When the aqueous conversion of [MoO3(C2H4NO2)(H2O)]⁻ (distorted octahedral, singlet, ligand bound by 1 amine N and 1 carboxyl O) to [MoO2(C2H4NO2)(OH)2]⁻ (octahedral, singlet, ligand bound by 1 amine N and 1 carboxyl O) (balanced by liquid water; ligand, in any protonation state: glycinate) is calculated with LC-ωPBE-D3(BJ)/SMD//B3LYP-D4 with no outer waters (remark: not checked against measurements), the standard-state Gibbs free energy change (25 °C) is 4.7 kJ/mol.
We ran LC-ωPBE-D3(BJ)/SMD//B3LYP-D4 with no outer waters on the aqueous conversion of [Cu(C2H6O2)(H2O)5]²⁺ (octahedral, doublet, ligand bound by 1 alcohol OH, protonated at alcohol O and coordinated alcohol O) to [Cu(C2H6O2)(H2O)4]²⁺ (square pyramidal, doublet, ligand bound by 1 alcohol OH, protonated at alcohol O and coordinated alcohol O) (balanced by liquid water; ligand, in any protonation state: ethylene glycol) (remark: not checked against measurements) and found that its standard-state Gibbs free energy change (25 °C) is 6.9 kJ/mol.
When the aqueous conversion of [Sb(C3H2O4)(OH)(H2O)] (seesaw, singlet, ligand bound by 2 carboxyl O) to [Sb(C3H2O4)(OH)] (trigonal pyramidal, singlet, ligand bound by 2 carboxyl O) (balanced by liquid water; ligand, in any protonation state: malonate) is calculated with LC-ωPBE-D3(BJ)/SMD//B3LYP-D4 with no outer waters (remark: not checked against measurements), the standard-state Gibbs free energy change (25 °C) is -0.3 kJ/mol.
When the aqueous conversion of [TiO(OH)4]²⁻ (distorted square pyramidal, singlet) to [Ti(OH)6]²⁻ (octahedral, singlet) (balanced by liquid water) is calculated with r2SCAN-D4/SMD//B3LYP-D4 with no outer waters (remark: not checked against measurements), the standard-state Gibbs free energy change (25 °C) is 15.3 kJ/mol.
We ran PBE0-D3(BJ)/SMD//B3LYP-D4 with no outer waters on the aqueous conversion of [SnCl(H2O)3]⁺ (seesaw, singlet) to [SnCl(H2O)2]⁺ (trigonal pyramidal, singlet) (balanced by liquid water) (remark: not checked against measurements) and found that its standard-state Gibbs free energy change (25 °C) is 4.6 kJ/mol.
We ran PBE0-D3(BJ)/SMD//B3LYP-D4 with no outer waters on the aqueous conversion of [RuO3(OH)(H2O)]⁻ (trigonal bipyramidal, triplet) to [RuO2(OH)3]⁻ (trigonal bipyramidal, triplet) (mass-balanced with liquid-phase water) (remark: not checked against measurements) and found that its standard-state Gibbs free energy change (25 °C) is 6.0 kJ/mol.
When the aqueous conversion of [Co(C3H5O3)(H2O)5]⁺ (octahedral, quartet, ligand bound by 1 carboxyl O, protonated at alcohol O) to [Co(C3H5O3)(H2O)4]⁺ (octahedral, quartet, ligand bound by 1 alcohol OH and 1 carboxyl O, protonated at coordinated alcohol O) (balanced by liquid water; ligand, in any protonation state: L-lactate) is calculated with ωB97M-V/SMD//B3LYP-D4 with 12 explicit outer waters and a learned potential's vibrations (remark: not checked against measurements; unsure by about 10 kJ/mol), the standard-state Gibbs free energy change (25 °C) is 3.0 kJ/mol.
When the aqueous conversion of [Cr(C2H8N2)(H2O)4]³⁺ (octahedral, quartet, ligand bound by 2 amine N) to [Cr(C2H9N2)(OH)(H2O)4]³⁺ (octahedral, quartet, ligand bound by 1 amine N, protonated at amine N) (balanced by liquid water; ligand, in any protonation state: ethylenediamine) is calculated with ωB97M-V/SMD//B3LYP-D4 with 12 explicit outer waters and a learned potential's vibrations (remark: not checked against measurements; unsure by about 10 kJ/mol), the standard-state Gibbs free energy change (25 °C) is 10.0 kJ/mol.
We ran LC-ωPBE-D3(BJ)/SMD//B3LYP-D4 with no outer waters on the aqueous conversion of [Ta(C2O4)(OH)4]⁻ (distorted octahedral, singlet, ligand bound by 2 carboxyl O) to [TaO(C2O4)(OH)2(H2O)]⁻ (octahedral, singlet, ligand bound by 2 carboxyl O) (balanced by liquid water; ligand, in any protonation state: oxalate) (remark: not checked against measurements) and found that its standard-state Gibbs free energy change (25 °C) is 6.1 kJ/mol.
We ran ωB97M-V/SMD//B3LYP-D4 with no outer waters on the aqueous conversion of [Zr(NO3)(OH)(H2O)5]²⁺ (dodecahedral, singlet, ligand bound by 2 O) to [Zr(NO3)(OH)(H2O)6]²⁺ (dodecahedral, singlet, ligand bound by 1 O) (balanced by liquid water; ligand, in any protonation state: nitrate) (remark: not checked against measurements) and found that its standard-state Gibbs free energy change (25 °C) is 15.2 kJ/mol.
We ran r2SCAN-D4/SMD//B3LYP-D4 with no outer waters on the aqueous conversion of [PbF(H2O)3]⁺ (distorted seesaw, singlet) to [PbF(H2O)2]⁺ (trigonal pyramidal, singlet) (mass-balanced with liquid-phase water) (remark: not checked against measurements) and found that its standard-state Gibbs free energy change (25 °C) is 3.3 kJ/mol.
When the aqueous conversion of [Ca(C5H7O2)(H2O)5]⁺ (pentagonal bipyramidal, singlet, ligand bound by 2 carbonyl O) to [Ca(C5H7O2)(H2O)6]⁺ (dodecahedral, singlet, ligand bound by 2 carbonyl O) (balanced by liquid water; ligand, in any protonation state: acetylacetonate) is calculated with r2SCAN-D4/SMD//B3LYP-D4 with no outer waters (remark: not checked against measurements), the standard-state Gibbs free energy change (25 °C) is 10.3 kJ/mol.
We ran PBE0-D3(BJ)/SMD//B3LYP-D4 with no outer waters on the aqueous conversion of [TaF4(OH)(H2O)] (octahedral, singlet) to [TaF4(OH)(H2O)2] (capped trigonal prismatic, singlet) (mass-balanced with liquid-phase water) (remark: not checked against measurements) and found that its standard-state Gibbs free energy change (25 °C) is 27.8 kJ/mol.
We ran LC-ωPBE-D3(BJ)/SMD//B3LYP-D4 with no outer waters on the aqueous conversion of [VOCl2(H2O)3] (distorted octahedral, doublet) to [VOCl2(H2O)2] (square pyramidal, doublet) (balanced by liquid water) (remark: not checked against measurements) and found that its standard-state Gibbs free energy change (25 °C) is -1.7 kJ/mol.
We ran PBE0-D3(BJ)/SMD//B3LYP-D4 with no outer waters on the aqueous conversion of [Ga(C2H2O2S)(H2O)4]⁺ (octahedral, singlet, ligand bound by 1 carboxyl O and 1 thiol S) to [Ga(C2H2O2S)(H2O)3]⁺ (trigonal bipyramidal, singlet, ligand bound by 1 carboxyl O and 1 thiol S) (balanced by liquid water; ligand, in any protonation state: thioglycolate) (remark: not checked against measurements) and found that its standard-state Gibbs free energy change (25 °C) is 2.5 kJ/mol.
When the aqueous conversion of [Cu(C4H5O6)(H2O)5]⁺ (octahedral, doublet, ligand bound by 1 carboxyl O, protonated at alcohol O ×2 and carboxyl O) to [Cu(C4H5O6)(H2O)3]⁺ (octahedral, doublet, ligand bound by 2 alcohol OH and 1 carboxyl O, protonated at carboxyl O and coordinated alcohol O ×2) (balanced by liquid water; ligand, in any protonation state: L-tartrate) is calculated with ωB97M-V/SMD//B3LYP-D4 with no outer waters (remark: not checked against measurements), the standard-state Gibbs free energy change (25 °C) is 5.8 kJ/mol.